When tetragonal Mo2Be [I4/mcm, tetragonal] is calculated with r2SCAN meta-GGA, the magnetic moment per atom is 0.00 μB per atom. We ran optB86b-vdW on tetragonal Ta2Se [P4/nmm, tetragonal] and found that its magnetic moment per atom is 0.00 μB per atom. We ran r2SCAN+D4 on monoclinic LiLuCl4 [P2/c, monoclinic] and found that its magnetic moment per atom is 0.00 μB per atom. We ran r2SCAN meta-GGA on GaAl4Sb5O20 [I41md] and found that its magnetic moment per atom is 0.00 μB per atom. We ran r2SCAN+rVV10 on monoclinic Cs2AuNbS4 [P21/m, monoclinic] and found that its magnetic moment per atom is 0.00 μB per atom. When rhombohedral Y2TiSb3 [R-3m, rhombohedral] is calculated with DFT (PBE), the magnetic moment per atom is 0.00 μB per atom. When tetragonal hafnyl fluoride [P4/mmm, tetragonal] is calculated with HSE06 hybrid DFT, the magnetic moment per atom is 0.00 μB per atom. When monoclinic La2Ni2I [C2/m, monoclinic] is calculated with r2SCAN meta-GGA, the magnetic moment per atom is 0.00 μB per atom. When monoclinic Cd2At2IO9(IO3) [P21, monoclinic] is calculated with r2SCAN+D4, the magnetic moment per atom is 0.00 μB per atom. We ran r2SCAN+D4 on monoclinic ordered BiSbBr1.5Cl0.5 [Pm, monoclinic] and found that its magnetic moment per atom is 0.00 μB per atom. When Ba4MgAg2Pb [I4/mmm] is calculated with r2SCAN meta-GGA, the magnetic moment per atom is 0.00 μB per atom. When Ir5Zn2SiB2 [P4/mbm] is calculated with r2SCAN meta-GGA, the magnetic moment per atom is 0.00 μB per atom. We ran r2SCAN meta-GGA on YCdPb [P-62m] and found that its magnetic moment per atom is 0.00 μB per atom. When orthorhombic strontium chlorite [Ccce, orthorhombic] is calculated with r2SCAN+rVV10, the magnetic moment per atom is 0.00 μB per atom. When orthorhombic Li4SeBr2 [Amm2, orthorhombic] is calculated with r2SCAN+D4, the magnetic moment per atom is 0.00 μB per atom. We ran r2SCAN meta-GGA on cubic La2MgGeO6 [Fm-3m, cubic] and found that its magnetic moment per atom is 0.00 μB per atom. When orthorhombic Ti2BeAlB [Immm, orthorhombic] is calculated with r2SCAN meta-GGA, the magnetic moment per atom is 0.00 μB per atom. We ran r2SCAN+rVV10 on cubic Cs2NiH6 [Fm-3m, cubic] and found that its magnetic moment per atom is 0.00 μB per atom. When orthorhombic NaLiAgBi [Pbam, orthorhombic] is calculated with r2SCAN+rVV10, the magnetic moment per atom is 0.00 μB per atom. When cubic NbRhSb [F-43m, cubic] is calculated with r2SCAN+rVV10, the magnetic moment per atom is 0.33 μB per atom. When tetragonal LuPd4Al4 [P4/mmm, tetragonal] is calculated with DFT (PBE), the magnetic moment per atom is 0.00 μB per atom. We ran r2SCAN meta-GGA on trigonal LaAgCdP2 [P3m1, trigonal] and found that its magnetic moment per atom is 0.00 μB per atom. When tetragonal zirconium oxide [P42/nmc, tetragonal] is calculated with vdW-DF3-opt2, the magnetic moment per atom is 0.00 μB per atom. We ran r2SCAN meta-GGA on monoclinic KLaNb4O12 [Pm, monoclinic] and found that its magnetic moment per atom is 0.00 μB per atom.